Within DFT-PBEsol, anatase titanium dioxide [I41/amd, No. 141] (started as anatase) is found to have a lowest optical phonon at the zone centre (negative if imaginary) of 140.1 cm⁻¹, a mean electronic relative permittivity of 6.716, a long-wavelength refractive index (mean over directions) of 2.591 and a birefringence (extraordinary less ordinary index) of -0.113. When it is measured, the electronic permittivity is 6.25 (anatase, single crystal, from square of refractive index), the refractive index is 2.56 (anatase, single crystal, at 589 nm, natural mineral) and the size of the birefringence is 0.073 (anatase, at 589 nm).
An isolated sheet of SnMgO2 (+2% biaxial strain in its plane) was studied in HSE06@PBE, where its calculated smallest direct gap equals 3.265 eV.
Cd3ZnO4 [P-6m2] was studied in DFT-PBE, where its energy of formation equals -1.0 eV/atom.
SnGeSi2O8 [P1] was studied in DFT-r2SCAN, where its calculated band gap equals 4.1 eV.
Within r²SCAN+rVV10, ScGeBi3Se7 [P3m1, No. 156] is found to have a volume of 27 Å³/atom.
Within DFT-PBEsol, YC2 [P6/mmm] (on the lattice of YB2) is found to have a density of states within about 0.2 eV of the Fermi level of 0.450 states/eV per atom and a mean Fermi velocity of 6.611 10⁵ m/s.
Within r²SCAN+rVV10, an isolated sheet of Sn3Se5S (+2% biaxial strain in its plane) (remark: doubtful) is found to have an ionization energy of 6.5 eV.
Rb2AgCrF6 [Fm-3m, No. 225] (-2% uniaxial strain along [110]) was studied in DFT-PBE, where its largest spin moment on one atom equals 2.818 μB, its energy relative to the unstrained cell equals 1.004 meV/atom and its uniaxial stress, positive in tension equals -0.812 GPa.
Re2CuGa [P4/mmm, No. 123] (on the lattice of Re2AgGa) was studied in DFT-r2SCAN, where its mean distance to the nearest neighbour equals 2.642 Å and its mean distance from the Cu site to its 14 nearest neighbours equals 2.809 Å.
Within DFT-PBEsol, YSn3 [Fm-3m, No. 225] is found to have a density of states within about 0.2 eV of the Fermi level of 0.706 states/eV per atom and a mean Fermi velocity of 6.135 10⁵ m/s.
YPbPS [P4/mmm, No. 123] was studied in SevenNet-0 (machine-learned potential), where its volume equals 25 Å³/atom.
Ga2O3 (gallium oxide) [R3m, No. 160] was studied in MS2 (remark: doubtful: it includes the strain energy of another functional's geometry), where its energy of formation equals -1.8 eV/atom. In experiments on Ga2O3 (monoclinic, C2/m), the formation enthalpy is -1089.1 kJ/mol (298 K).
Within DFT-PBEsol, Co2Ni2Cu [R-3m, No. 166] (+1.5% biaxial strain in the (0001) plane) is found to have a density of states within about 0.2 eV of the Fermi level of 1.130 states/eV per atom, a spin polarisation near the Fermi level of -70.66 %, a largest spin moment on one atom of 1.654 μB, an energy relative to the unstrained cell of 6.803 meV/atom and a mean in-plane stress, positive in tension of 6.524 GPa.
Zr2TiGeO8 [Cm, No. 8] (+3% biaxial strain in the (100) plane, other dimensions held) was studied in PBE0, where its calculated smallest direct gap equals 5.683 eV.
Within DFT (LDA), Sc3AlO6 [R3, No. 146] is found to have a mean electron mass of 2.35 m_e.
Mg3ZnF8 [Immm, No. 71] was studied in DFT-HSE06 (remark: doubtful: it includes the strain energy of another functional's geometry), where its energy relative to the Cmmm order equals 0.562 meV/atom.
Within DFT-PBEsol, Os2FeSn [Fm-3m, No. 225] is found to have a volume of 15 Å³/atom.
GeSi3C3Sn [P3m1, No. 156] was studied in DFT-r2SCAN, where its calculated band gap equals 0.0 eV.
Hf3SnO8 [Amm2] was studied in DFT (LDA), where its calculated smallest direct gap equals 3.169 eV.
Within DFT-PBEsol, ZrMoP [P-62m, No. 189] is found to have an energy of formation of -1.1 eV/atom.
Within DFT-HSE06, Na2LiBi3S6 [P2/m, No. 10] (remark: doubtful: the step to a band edge, which was taken from another method's bands, may not hold here) is found to have a calculated band gap of 0.0 eV.
Within DFT-PBE, Rb2ScAgBr6 [P4/mmm, No. 123] (P4/mmm order with 67% unlike pairs) is found to have a volume of 34 Å³/atom.
Within DFT-PBEsol, La4ZnAs4O [P-43m, No. 215] (+1.5% biaxial strain in the (001) plane) is found to have an energy relative to the unstrained cell of 4.568 meV/atom and a mean in-plane stress, positive in tension of 1.988 GPa.
SnSiC2 [P63mc] (-0.5% uniaxial strain along [0001]) was studied in SCAN (remark: doubtful: it includes the strain energy of another functional's geometry), where its energy relative to the unstrained cell equals -0.743 meV/atom.
Within Stillinger-Weber (force field), Cd2Zn2S3Se [P3m1, No. 156] (+1% biaxial strain in the (0001) plane) (remark: without LO-TO splitting) is found to have a top optical phonon of 441 cm-1.
GdFe4Si2 [P42/mnm] was studied in PBE+U, where its net moment equals 0.5 μB/atom.
LiAg2BN2 [I4/mmm] was studied in DFT-PBEsol, where its volume equals 14 Å³/atom.
Within rev-vdW-DF2, Cd3ZnTe4 [P3m1, No. 156] is found to have a bulk modulus of 39 GPa.
GaInBi2 [P3m1, No. 156] was studied in DFT-r2SCAN (remark: doubtful), where its density of states within about 0.2 eV of the Fermi level equals 0.064 states/eV per atom.
InTe (indium monotelluride) [Pnnm, No. 58] was studied in DFT-PBEsol, where its density equals 6.932 g/cm³, its mean distance to the nearest neighbour equals 2.918 Å, its lattice constant a equals 4.390 Å, its lattice constant b equals 12.06 Å, its lattice constant c equals 4.389 Å and its mean distance from the Te site to its 3 nearest neighbours equals 3.046 Å. Experiment gives InTe (tetragonal, I4/mcm) a density of 6.29 g/cm³.
Within DFT-PBE, Cs3KAg2Sb2 [Pm, No. 6] is found to have a lowest optical phonon at the zone centre (negative if imaginary) of 33.88 cm⁻¹.
Within RPBE, Mg3ZnS4 [Pm-3m, No. 221] (-0.75% biaxial strain in the (001) plane) is found to have an energy relative to the unstrained cell of 0.996 meV/atom and a mean in-plane stress, positive in tension of -1.099 GPa.